{"formula": "Lu2O5SY2", "sg": "C2", "xc": "r2SCAN meta-GGA", "mean distance from O to its 4 nearest neighbours [Å]": 2.324, "mean distance from S to its 4 nearest neighbours [Å]": 2.648}